When a Ga atom (bonded to 4 O; 3.24 Å from the defect) at interstitial H (charge +1; as a hydroxyl; nearest metals Ga at 2.3 Å, Zn at 2.4 Å, Zn at 2.7 Å, Zn at 2.7 Å and Ga at 3.2 Å) in amorphous mixed oxide of indium, gallium and zinc in the atomic proportions 1:3:2 is calculated with HSE06 on r2SCAN geometries (remark: such values missed their lab check; a learned potential made the glass), the ⁷¹Ga C_Q is 32.7 MHz.
When Ti_4 cluster on 1L-WS<sub>2</sub> (energetically best arrangement flat on the substrate) is calculated with r2SCAN+rVV10, the minimum Ti-Ti interatomic distance in the cluster is 2.71 Å, the closest contact with a surface S atom is 2.25 Å, the Bader charge transfer from the cluster to the support (positive when the cluster loses electrons) is 3.49 e, the cluster net spin magnetic moment from Hirshfeld analysis is 3.2 μ_B and the adhesion energy relative to the free cluster frozen in its supported geometry (positive = bound) is 7.18 eV.
We ran r2SCAN+rVV10 on a gain peak (mostly the Si-H stretch of SiH bonded to three Si; the higher in wavenumber of 2 such) in the infrared difference spectrum (after less before, reacting groups only, field normal to the surface, 20 cm-1 line width) of the step Si-H* + SiMe3(NMe2) → Si-SiMe3* + HNMe2 on Si(111) with a full monolayer of H in on-top sites (cell area 1.2 nm²) (remark: the product may have lower forms) and found that its wave number (harmonic) is 2178 cm⁻¹.
We ran DD-PBE0 on HSE06 geometries on a nearest-neighbor V<sub>O</sub>–V<sub>O</sub> pair in quartz-type GeO<sub>2</sub> (charge +1, spin 1/2, about C1 symmetry, nucleus: Ge with 4 O at 1.70 to 1.92 Å, part of the defect, 4.74 Å from the atom with the most spin) (remark: this charge is never the stable one; the isotropic part lacks core polarization) and found that its ⁷³Ge Fermi contact hyperfine interaction is 0.04 MHz and its uniaxial part (A∥ − A<sub>iso</sub>)/2 of the Ge-73 hyperfine tensor is -0.03 MHz.
We ran r²SCAN on Ge-doped antipolar orthorhombic Pbca Hf<sub>0.5</sub>Zr<sub>0.5</sub>O<sub>2</sub> with 6.25% of the cation sites occupied by Ge (coherent with the (111) plane of the polar phase at +1% biaxial strain, in its own most stable orientation, one SQS supercell (Hf<sub>15</sub>Zr<sub>15</sub>Ge<sub>2</sub>O<sub>64</sub>)) (remark: not checked against measurements) and found that its min(a<sub>pc</sub>, b<sub>pc</sub>, c<sub>pc</sub>) is 5.047 Å, its median of the three pseudocubic lattice parameters is 5.101 Å and its maximum pseudocubic lattice parameter is 5.261 Å.
When an O atom (neighbours Zn at 1.83 Å (which has 3 O), Ga at 1.85 Å (4 O), Zn at 1.95 Å (5 O); 3.48 Å from the defect) at an O vacancy (charge +2; the missing O was bonded to 1 Ga and 2 Zn; nearest metals Zn at 2.4 Å, Zn at 2.5 Å, Ga at 3.0 Å, Zn at 3.6 Å and Zn at 3.6 Å) in amorphous mixed oxide of indium, gallium and zinc in the atomic proportions 1:1:2 (broadening of 1 eV, energy axis shifted so the ZnO peak matches experiment) is calculated with LAK with a full core hole on r2SCAN geometries (remark: such values missed their lab check; a learned potential made the glass), the rising-edge energy at 0.25 Mb in the O K-edge absorption spectrum is 531.74 eV, the centroid energy of the O K-edge absorption spectrum between 528 and 548 eV is 538.82 eV, the O K-edge NEXAFS peak position (1st of 4) is 534.3 eV, the O K-edge XAS peak position (peak 2 of 4) is 535.8 eV, the energy of the 3rd of 4 peaks in the O K-edge XAS spectrum is 545.1 eV and the oxygen K-edge absorption peak energy (4th of 4 peaks) is 547.3 eV.
When the elementary step Al(N(CH<sub>3</sub>)<sub>2</sub>)3Br* → Al(N(CH<sub>3</sub>)<sub>2</sub>)2Br* + N(CH<sub>3</sub>)<sub>2</sub>* over the Al-terminated (110) surface of Al<sub>3</sub>Ta is calculated with rev-vdW-DF2 (remark: the barrier may be too low, as DFT didn't follow the whole path), the length of the breaking Al-N bond in the transition state is 2.96 Å, the ν<sub>imag</sub> of the transition state (magnitude, slab frozen) is 26 cm⁻¹, the net adsorbate charge at the transition state from Bader analysis is -1.66 e and the ZPE correction to the forward barrier is -0.06 eV.
We ran rev-vdW-DF2 on r2SCAN+rVV10 geometries on the reaction Si-O + H2O → Si-OH + H-O of one molecule with one Si-O bond in non-crystalline Si<sub>4</sub>O<sub>5</sub>N<sub>2</sub> (representative scissile bond of 1.61 Å, attacked Si center bearing 3 O and 1 N, departing O 2-fold coordinated by Si with a bond angle of 149°) (remark: the same calculation in r2SCAN+rVV10 missed its lab check on reaction energies; a learned potential made the glass; other bonds change too) and found that its reaction energy ΔE referenced to the isolated molecule and the bare glass, negative if favorable is 1.17 eV.
When monoclinic (P21/c) Hf0.5Zr0.5O2 with Ce on 6.25% of the cation sites (clamped to the polar phase's (001) plane at -3% biaxial strain, in its own lowest orientation, one quasi-random Hf15Zr15Ce2O64 cell) is calculated with r²SCAN (remark: not checked against measurements), the calculated band gap (counting any defect levels) is 2.62 eV.
We ran r²SCAN on an O atom (bonded to 2 Ga and 2 Zn; 3.07 Å from the defect) at interstitial H (charge -1; as H on metal; nearest metals Ga at 1.6 Å, Zn at 1.8 Å, Ga at 2.9 Å, Ga at 3.2 Å and Zn at 3.2 Å) in amorphous Ga-Zn oxide (Ga:Zn = 2:1) (remark: such values missed their lab check; a learned potential made the glass; usually not the lowest form at this charge; includes a lasting rearrangement of the glass) and found that its electric quadrupole coupling constant C_Q of the O-17 nucleus is 3.17 MHz and its EFG asymmetry parameter η is 0.62.
When single-layer ZrSe<sub>2</sub> stacked on polar single-layer In<sub>2</sub>S<sub>3</sub> with the α-In<sub>2</sub>Se<sub>3</sub> structure (1×1 on 1×1, polar layer lattice-matched by strain and polarized toward ZrSe<sub>2</sub>, contact on its tetrahedral side) is calculated with optB86b-vdW (remark: not checked against measurements), the binding energy between the layers is 21.21 meV Å⁻² and the interlayer spacing d (between the facing atomic planes) is 2.970 Å.
When randomly placed Si atoms on V sites in VSi<sub>2</sub> in P6<sub>2</sub>22 (defect-to-lattice-site ratio 5.8:100, corresponding to 17% of the vanadium positions) is calculated with GGA-PBEsol, the electronic density of states at the Fermi energy, N(E<sub>F</sub>) is 0.46 states/(eV atom).
When a free-standing (110) film of 12 cation layers cut from tetragonal (P42/nmc) Hf0.5Zr0.5O2 (indexed on a 3.6 × 3.6 × 5.2 Å cell, Hf and Zr in alternate planes, bare) is calculated with r2SCAN+rVV10 (remark: not checked against measurements; it may have no barrier to the lower form; only metastable), the ⟨d<sub>bond</sub>⟩ in cation layer 1 from the higher-E<sub>vac</sub> face is 2.046 Å, the ⟨d<sub>bond</sub>⟩ in cation layer 2 from the higher-E<sub>vac</sub> face is 2.118 Å, the ⟨d<sub>bond</sub>⟩ in cation layer 3 from the higher-E<sub>vac</sub> face is 2.162 Å, the ⟨d<sub>bond</sub>⟩ in cation layer 4 from the higher-E<sub>vac</sub> face is 2.160 Å, the ⟨d<sub>bond</sub>⟩ in cation layer 5 from the higher-E<sub>vac</sub> face is 2.160 Å and the ⟨d<sub>bond</sub>⟩ in cation layer 6 from the higher-E<sub>vac</sub> face is 2.148 Å.
We ran r2SCAN on HSE06 geometries on a nearest-neighbor Hf<sub>In</sub>–V<sub>Ga</sub> pair in ZnGaInO<sub>4</sub> in P2/m (Ga and Zn ordered in rows, charge -1, spin 1/2, on the In site with 6 O at a mean 2.19 Å, about C1 symmetry, nucleus: O with 2 Zn at 1.96 Å and 1 Ga at 2.17 Å, with the most spin) (remark: in a test radical the isotropic part was over 25% off the all-electron value) and found that its ¹⁷O A<sub>iso</sub> is -96.0 MHz and its axial component of the ¹⁷O hyperfine tensor, (A∥ − A<sub>iso</sub>)/2 is -115 MHz.
When a C atom (in C14H16Ru; bonded to 2 C and Ru, and to Ru of the surface) of reacted Ru(EtCp)2 (split into C14H16Ru (on Ru) and 2 × H (on Ru)) on clean Ru(0001) (adsorbate coverage of 0.99 per nm²) is calculated with RPBE ΔSCF on r2SCAN+rVV10 geometries (remark: its lab check passed, but had no case like this; other products may be lower), the binding energy of the C 1s photoemission line (zero at the Fermi level, calibrated using one measured line) is 284.18 eV.
When a single Cu adatom on monolayer h-BN is calculated with rev-vdW-DF2 (remark: the same calculation in r2SCAN+rVV10 missed its lab check on metal adatoms), the energy of adsorption from the free atom (negative for stable adsorption) is -0.360 eV.
We ran HISS on an As dangling bond (backed by two Ga and one As) near the interface of Al2O3 on As-terminated GaAs(001) (1.2 Å into the GaAs from interface 1, the upper As-terminated (001) face of GaAs against Al2O3, total charge +1, reaction: As-H + H in a bond of the channel → bare As + H2) (remark: one path at one site in one model; the bonds that change differ from those named; an end point may not be fully relaxed; not checked against measurements) and found that its energy change of the reaction (products minus reactants) is 1.70 eV.
When Mo in place of one W atom 1.2 Å below the Si-terminated tetragonal WSi2(112) surface is calculated with BEEF-vdW on rescaled rev-vdW-DF2 geometries (remark: the same calculation in rev-vdW-DF2 missed its lab check on pure metals), the substitution energy E<sub>sub</sub> (Mo on the W site, elemental solid reference states) is -0.52 eV and the E<sub>seg</sub> (vs. equivalent site 5.1 Å deep, negative when this site is preferred) is -0.03 eV.
When an O atom (bonded to 1 In and 2 Ga; 2.04 Å from the defect) at interstitial H (charge +1; as a hydroxyl; nearest metals In at 2.4 Å, Ga at 2.5 Å, In at 2.6 Å, Ga at 3.0 Å and Ga at 3.4 Å) in amorphous In-Ga oxide (In:Ga = 1:5) is calculated with LAK on r2SCAN geometries (remark: such values missed their lab check; a learned potential made the glass), the electric quadrupole coupling constant C_Q of the O-17 nucleus is -4.05 MHz.
We ran GGA-PBEsol on polar orthorhombic (Pca21) ZrO2 with Mg on 3.12% of the cation sites and compensating vacancies on 1.56% of the O sites ((111) film at 0% biaxial strain, one quasi-random Zr31MgO63 cell) (remark: not checked against measurements) and found that its ⟨ε^S⟩, static relative permittivity is 26.3, its low-frequency dielectric constant along the growth direction at constant strain is 26.7, its tr(ε<sub>∞</sub>)/3 is 5.43, its static dielectric constant along the long a axis at fixed strain is 22.3, its strain-clamped static dielectric constant ε<sub>bb</sub> is 28.3 and its clamped static relative permittivity along the polar axis c is 28.3.
When Cr<sub>Hf</sub> in monoclinic HfO<sub>2</sub> (charge -2, spin 2, about C1 symmetry, nucleus: O with 3 Hf at 2.05 to 2.17 Å, 2.76 Å from the atom with the most spin) is calculated with DD-PBE0 on HSE06 geometries, the ¹⁷O A<sub>iso</sub> is -4.01 MHz, the axial component of the ¹⁷O hyperfine tensor, (A∥ − A<sub>iso</sub>)/2 is -0.93 MHz, the electric quadrupole interaction constant eQV_zz/h of O-17 is 0.88 MHz and the spin density integrated over the atom's Voronoi cell is 0.025 electrons.
We ran r²SCAN on an In atom (bonded to 5 O; 3.51 Å from the defect) at interstitial H (charge +1; as a hydroxyl; nearest metals Zn at 2.4 Å, In at 2.6 Å, Ga at 2.6 Å, In at 2.8 Å and In at 3.1 Å) in amorphous In-Ga-Zn oxide (In:Ga:Zn = 5:1:3) (remark: not checked against measurements; a learned potential made the glass; without the cell's charged background, about 0.2 eV higher per unit of positive charge; with the core hole its sign may differ) and found that its initial-state ΔBE(In 1s) vs. the In mean in the defect-free film is -0.13 eV and its initial-state In 1s core-level binding energy shift relative to the same atom in the defect-free structure is 0.06 eV.
When gaseous Ir(NMe2) (name: (dimethylamido)iridium) is calculated with ωB97M-V//ωB97X-D3(BJ) (remark: the singlet is spin-contaminated, so the true gap is probably about twice this), the S–T gap E<sub>singlet</sub> − E<sub>triplet</sub> (without ZPVE) is 0.25 eV.
We ran rev-vdW-DF2 on Ge in place of one Co atom 4.3 Å below the Co/Si-terminated CoSi(100) surface (remark: this method missed its lab check on pure metals; the clean slab may be magnetic) and found that its Ge-on-Co substitutional formation energy E<sub>form</sub> with chemical potentials from the elemental solids (Co ferromagnetic) is 3.54 eV.